Calculated properties

Compound; Symmetry; System; lab value; Method; Remark; Result
Mg1 O6 Si2 Zn1; R3, No. 146; neutral Zn(Mg) defect, 40-atom cell, from the pure elements; -; GGA-PBE; doubtful: it includes the strain energy of another functional's geometry; defect formation energy 2.76 eV
Ag1 Cs1 F6 Ti1 Tl1; F4̄3m, No. 216; -; -; r²SCAN; -; net moment 0.10 μB per atom
Al2 Nb1 Ni1(100) slab; I4̄m2, No. 119; 5.7 Å film; -; GGA-PBE; -; work function 4.38 eV
Ge1 Si1 Sn2(112̄0) slab; R3m, No. 160; 4.3 Å film, hydrogen-capped; -; RPBE; -; ionization potential 4.99 eV
N2 S1 Ti2; Cmc2₁, No. 36; -; -; PBEsol+U; doubtful; hole mass (harmonic mean over directions) 1.518 m_e
Mg4 O5 Zn1; R3̄m, No. 166; -; -; GGA-PBEsol; -; energy of formation -2.54 eV per atom
S5 Se3 Sn4; Cm, No. 8; 2D form, 2 layers; -; PET-OMat-S+D3(BJ) (machine-learned potential); -; cleavage energy 0.34 J/m²
NiO8ICl; R3; sheet, 2 layers; -; rVV10; doubtful; ionization potential 8.21 eV
As1 O1 Y1 Zn1(100) slab; P4/nmm, No. 129; 4.0 Å film; -; GGA-PBE; -; "mean distance to the nearest neighbour 2.277 Å; distance between the film's outermost nuclei 2.799 Å; shortest distance between two atoms 2.113 Å"
Ga2 In1 P1 Sb2(100) slab; I4̄m2, No. 119; 8.5 Å film; -; PBEsol+D3(BJ); -; ionization potential 4.35 eV
SnAl2GeO6; R3; -; -; DFT-LDA; -; mean electron mass 0.70 electron masses
TiIrSi2; P21/m; (001) surface, 6.0 Å film; -; r2SCAN+rVV10; -; work function 5.02 eV
Mn3InC; Pm-3m; -; -; GGA-PBEsol; -; net moment 0.86 μB per atom
Sn3Si7C2; Cm; -; -; PBEsol+D3(BJ); doubtful: it includes the strain energy of another functional's geometry; energy of formation 0.28 eV per atom
α-Fe2O3; R-3c; (0001) surface, 8.8 Å film; Fe2O3 (α, R-3c): electron affinity 4.5 eV; r²SCAN; -; electron affinity 3.62 eV
Al4 Ni1 Zn1; I422, No. 97; Cd(Zn) defect, 1 in 4; -; GGA-PBEsol; -; "lattice constant a 6.089 Å; lattice constant c 4.842 Å; mean distance from the doped site to its 10 nearest neighbours 2.633 Å; change in volume per atom 2.704 %"